DFT results

| Crystal | Case | Theory | Remark | Energy of the transition state less that on the clean surface, both relative to the gas [eV] |
|---|---|---|---|---|
| surface reaction H2O(ads) → OH(ads) + H(ads) on Ru(10-15) precovered with 1.8 ethylcyclopentadienyl groups per nm² | 1.69 nm² cell | optB88-vdW//rev-vdW-DF2 | the same calculation in rev-vdW-DF2 missed its lab check on clean surfaces' barriers; the clean surface's cell may differ in width | 0.15 |
| reaction Ni(dmap)2* → Ni(dmap)* + dmap* on Ni/Si-terminated NiSi(111) precovered with 2.6 N(CH3)2 per nm² | 1.54 nm² cell, dmap: 1-dimethylamino-2-propoxide | optB88-vdW//rev-vdW-DF2 | the same calculation in rev-vdW-DF2 missed its lab check on clean surfaces' barriers; the layer rearranges into a higher form than its reference, and a lower one may exist; the clean surface was searched harder than the layer | 1.85 |
| dissociation of adsorbed Cp2MoH2 into adsorbed CpMoH2 and Cp on the Mo(110) surface bearing 6.8 O per square nanometre | 1.75 nm² cell | optB88-vdW//rev-vdW-DF2 | the same calculation in rev-vdW-DF2 missed its lab check on clean surfaces' barriers; the clean surface was searched harder than the layer | 0.67 |
| SiH3N(CH3)2(ads) → N(CH3)2(ads) + SiH3(ads) on Si-terminated TiSi2(111) (C54 phase) precovered with 8.8×10¹⁴ Br atoms/cm² | 1.36 nm² cell | r2SCAN+rVV10//rev-vdW-DF2 | the same calculation in rev-vdW-DF2 missed its lab check on clean surfaces' barriers; the layer has a lower arrangement that the search missed; the surface itself rearranges; the layer rearranges into a higher form than its reference, and a lower one may exist; the search may have missed a lower arrangement of the layer; may include a further rebuilding of the surface; the layer is metastable; only an estimate, as no saddle converged; it binds differently on the clean surface; the clean surface's value is doubtful | 2.36 |
| surface reaction H2O(ads) → OH(ads) + H(ads) on Ir(111) precovered with 1.9 ethylcyclopentadienyl groups per nm² | 1.61 nm² cell | r2SCAN+rVV10//rev-vdW-DF2 | the same calculation in rev-vdW-DF2 missed its lab check on clean surfaces' barriers; it binds differently on the clean surface; the clean surface's cell may differ in width | -0.06 |
| reaction NiCp(NO)* → Ni(Cp)* + NO* on Si-terminated NiSi2(111) precovered with 2.6 N(CH3)2 per nm² | 1.15 nm² cell | RPBE//rev-vdW-DF2 | it binds differently on the clean surface | 0.84 |
| reaction Rh(Me-amd)(CO)2* → Rh(CO)2* + Me-amd* on Rh(111) precovered with 10.2 O per nm² | 1.57 nm² cell, Me-amd: N,N'-dimethylacetamidinate | RPBE//rev-vdW-DF2 | DFT didn't follow the whole path; it binds differently on the clean surface | 2.76 |
| reaction Al(CH3)2Cl* → Al(CH3)2* + Cl* on Al-terminated γ-TiAl(110) precovered with 7.3 Br per nm² | 1.37 nm² cell | RPBE//rev-vdW-DF2 | the layer has a lower arrangement that the search missed; the surface itself rearranges; may include a further rebuilding of the surface; it binds differently on the clean surface | 0.64 |
| Si2H6* dissociation to 2 SiH3* on the Si termination of Mo3Si(110), precovered with 7.4 Br per nm² | 1.35 nm² cell | RPBE//rev-vdW-DF2 | the saddle has no imaginary mode on a rigid slab; the layer rearranges into a higher form than its reference, and a lower one may exist; the saddle is mainly another motion than the bond's breaking; it binds differently on the clean surface; the clean surface's value is doubtful | 5.47 |
| the reaction SiH3CH3* → SiH2CH3* + H* on Ru/Si-terminated CsCl-type RuSi(110) precovered with 13.4 O per nm² | 0.97 nm² cell | optB88-vdW//rev-vdW-DF2 | the same calculation in rev-vdW-DF2 missed its lab check on clean surfaces' barriers; the layer has a lower arrangement that the search missed; the surface itself rearranges; counts from the reactant's rearranged layer; the top may be too high, as its layer is in a higher form than the reactant's; may include a further rebuilding of the surface; the barrier may be too low, as DFT didn't follow the whole path; it binds differently on the clean surface | 2.12 |
| the reaction SiH2I2* → SiH2I* + I* on Si-terminated MnP-type RhSi(011) (axes b < a < c) precovered with 4.4 PF3 per nm² | 1.58 nm² cell | r2SCAN+rVV10//rev-vdW-DF2 | the same calculation in rev-vdW-DF2 missed its lab check on clean surfaces' barriers; it binds differently on the clean surface | 0.95 |
| reaction Ru(dmbd)(CO)3* → Ru(CO)3* + dmbd* on Al-terminated RuAl(100) precovered with 1.2 dmbd per nm² | 1.61 nm² cell, dmbd: 2,3-dimethylbutadiene | rev-vdW-DF2 | this method missed its lab check on clean surfaces' barriers; it binds differently on the clean surface; the clean surface's value is doubtful | 0.26 |
| reaction Al(CH3CH(CH2)CH3)3* → Al(CH3CH(CH2)CH3)2* + CH3CH(CH2)CH3* on Al/Ni-terminated NiAl(110) precovered with 1.2 acac per nm² | 1.64 nm² cell, acac: acetylacetonate | rev-vdW-DF2 | this method missed its lab check on clean surfaces' barriers; the saddle has no imaginary mode on a rigid slab; the clean surface's value is doubtful | 0.08 |